First-principles data

r²SCAN+rVV10//rev-vdW-DF2 run on the reaction NHNH* → NHN* + H* on Ir(111) (remark: the same calculation in rev-vdW-DF2 missed its lab check) finished: activation barrier relative to the adsorbed reactant = 0.90 eV, E_a,app (from the gas-phase reactant) = -1.51 eV
rev-vdW-DF2 run on the reaction CCHCC* → CHC* + C2* on Ru(10-15) (remark: this method missed its lab check) finished: activation barrier relative to the adsorbed reactant = 0.58 eV
optB88-vdW//rev-vdW-DF2 run on the reaction SiBr2Cl2* → SiBrCl2* + Br* on Si-terminated tetragonal MoSi2(112) (remark: the same calculation in rev-vdW-DF2 missed its lab check) finished: activation barrier relative to the adsorbed reactant = 0.41 eV, E_a,app (from the gas-phase reactant) = -0.19 eV
RPBE//rev-vdW-DF2 run on the reaction cyclo[CCHCH2CHCHCHCHCH]* → cyclo[CCCH2CHCHCHCHCH]* + H* on Si-terminated IrSi(011) (axes b < a < c) finished: activation barrier relative to the adsorbed reactant = 0.41 eV
RPBE//rev-vdW-DF2 run on reaction Ti(N(CH3)2)2Cl2* → Ti(N(CH3)2)Cl2* + N(CH3)2* on N/Ti-terminated TiN(100) finished: activation barrier relative to the adsorbed reactant = 1.51 eV, E_a,app (from the gas-phase reactant) = 0.86 eV
r²SCAN+rVV10//rev-vdW-DF2 run on H2* → 2 H* on Rh(211) (remark: the same calculation in rev-vdW-DF2 missed its lab check; it probably has a faster way to split; the slab's lower magnetic state isn't used) finished: activation barrier relative to the adsorbed reactant = 0.00 eV, E_a,app (from the gas-phase reactant) = -0.76 eV
r²SCAN+rVV10//rev-vdW-DF2 run on the reaction CHOH* → CH* + OH* on Mo(111) (remark: the same calculation in rev-vdW-DF2 missed its lab check) finished: activation barrier relative to the adsorbed reactant = 0.24 eV
rev-vdW-DF2 run on the reaction CH2N* → CH2* + N* on Al-terminated RuAl(100) (remark: this method missed its lab check) finished: activation barrier relative to the adsorbed reactant = 1.71 eV
optB88-vdW//rev-vdW-DF2 run on surface reaction SiCl3OCH(CH3)2_ads → CH3CH(CH3)O_ads + SiCl3_ads on C54 TiSi2(111), Si termination (remark: the same calculation in rev-vdW-DF2 missed its lab check; only an estimate, as no saddle converged) finished: activation barrier relative to the adsorbed reactant = 1.23 eV, E_a,app (from the gas-phase reactant) = 0.49 eV
RPBE//rev-vdW-DF2 run on the reaction cyclo[CH(Si)CHCHCHCH]* → (Cp)* + Si* on Si-terminated PtSi(011) (axes b < a < c) finished: activation barrier relative to the adsorbed reactant = 0.67 eV
optB88-vdW//rev-vdW-DF2 run on reaction Co(iPr-dad)* → Co(CH3CH(CH3)NCHCNCH(CH3)CH3)* + H* on Co/Si-terminated CoSi(100), iPr-dad: 1,4-diisopropyl-1,4-diazabutadiene (remark: the same calculation in rev-vdW-DF2 missed its lab check; the program warned about an electronic state) finished: activation barrier relative to the adsorbed reactant = 0.73 eV
RPBE//rev-vdW-DF2 run on reaction C2H4* → 2 CH2* on Si-terminated MnP-type RhSi(011) (axes b < a < c) finished: activation barrier relative to the adsorbed reactant = 1.93 eV, E_a,app (from the gas-phase reactant) = 1.40 eV